DFT results

ZrNi5Al2 (I4/mmm) by DFT (r2SCAN) → plasma frequency 3.51 eV, vF,rms 4.28 ×10⁵ m/s, bulk resistivity × electron mean free path 18.2 ×10⁻¹⁶ Ω m², smallest intraband plasma frequency 2.64 eV, maximum plasma energy ħω_p 3.87 eV, ρλ product along the best axis 15.0 ×10⁻¹⁶ Ω m²
La8GeAs3Te4 (R-3m, rhombohedral) by r2SCAN+rVV10 → plasma frequency 3.47 eV, vF,rms 6.11 ×10⁵ m/s, bulk resistivity × electron mean free path 25.8 ×10⁻¹⁶ Ω m², smallest intraband plasma frequency 3.17 eV, maximum plasma energy ħω_p 3.60 eV, ρλ product along the best axis 24.3 ×10⁻¹⁶ Ω m²
Ta5As4 (I4/m, tetragonal) by DFT (r2SCAN) → plasma frequency 2.64 eV, vF,rms 4.08 ×10⁵ m/s, bulk resistivity × electron mean free path 30.4 ×10⁻¹⁶ Ω m², smallest intraband plasma frequency 2.23 eV, maximum plasma energy ħω_p 3.32 eV, ρλ product along the best axis 19.6 ×10⁻¹⁶ Ω m²
AgZn6Ga (Amm2, orthorhombic) by DFT (r2SCAN) → plasma frequency 8.42 eV, vF,rms 12.4 ×10⁵ m/s, bulk resistivity × electron mean free path 8.99 ×10⁻¹⁶ Ω m², smallest intraband plasma frequency 8.22 eV, maximum plasma energy ħω_p 8.68 eV, ρλ product along the best axis 8.63 ×10⁻¹⁶ Ω m²
WMo3 (Cm) by DFT (r2SCAN) → plasma frequency 6.93 eV, vF,rms 7.60 ×10⁵ m/s, bulk resistivity × electron mean free path 8.73 ×10⁻¹⁶ Ω m², smallest intraband plasma frequency 6.89 eV, maximum plasma energy ħω_p 6.97 eV, ρλ product along the best axis 8.59 ×10⁻¹⁶ Ω m²
SrPd6As2 (P4/mmm, tetragonal) by DFT (r2SCAN) → plasma frequency 4.10 eV, vF,rms 4.42 ×10⁵ m/s, bulk resistivity × electron mean free path 14.1 ×10⁻¹⁶ Ω m², smallest intraband plasma frequency 4.03 eV, maximum plasma energy ħω_p 4.23 eV, ρλ product along the best axis 13.8 ×10⁻¹⁶ Ω m²
Y2GeSe (I41/amd) by r2SCAN+rVV10 → plasma frequency 1.79 eV, vF,rms 5.02 ×10⁵ m/s, bulk resistivity × electron mean free path 80.6 ×10⁻¹⁶ Ω m², smallest intraband plasma frequency 1.75 eV, maximum plasma energy ħω_p 1.88 eV, ρλ product along the best axis 73.8 ×10⁻¹⁶ Ω m²
MoCu4 (I4/mmm, tetragonal) by DFT (r2SCAN) → plasma frequency 6.50 eV, vF,rms 7.23 ×10⁵ m/s, bulk resistivity × electron mean free path 9.21 ×10⁻¹⁶ Ω m², smallest intraband plasma frequency 4.53 eV, maximum plasma energy ħω_p 7.28 eV, ρλ product along the best axis 7.52 ×10⁻¹⁶ Ω m²
Sc6Ru5Pd (Immm, orthorhombic) by DFT (r2SCAN) → plasma frequency 5.69 eV, vF,rms 6.29 ×10⁵ m/s, bulk resistivity × electron mean free path 10.1 ×10⁻¹⁶ Ω m², smallest intraband plasma frequency 5.09 eV, maximum plasma energy ħω_p 6.39 eV, ρλ product along the best axis 8.30 ×10⁻¹⁶ Ω m²
NbCo7 (Fm-3m, cubic) by DFT (r2SCAN) → plasma frequency 3.69 eV, vF,rms 2.88 ×10⁵ m/s, bulk resistivity × electron mean free path 13.9 ×10⁻¹⁶ Ω m², transport spin polarization -34 %
Cu3Ag2Ga8 (P2/m, monoclinic) by DFT (r2SCAN) → plasma frequency 6.45 eV, vF,rms 9.48 ×10⁵ m/s, bulk resistivity × electron mean free path 11.8 ×10⁻¹⁶ Ω m², smallest intraband plasma frequency 5.91 eV, maximum plasma energy ħω_p 7.12 eV, ρλ product along the best axis 9.74 ×10⁻¹⁶ Ω m²
Ba2Ni2Ge (R-3m, rhombohedral) by r2SCAN+rVV10 → plasma frequency 3.45 eV, vF,rms 4.66 ×10⁵ m/s, bulk resistivity × electron mean free path 21.5 ×10⁻¹⁶ Ω m², smallest intraband plasma frequency 1.55 eV, maximum plasma energy ħω_p 4.08 eV, ρλ product along the best axis 16.0 ×10⁻¹⁶ Ω m²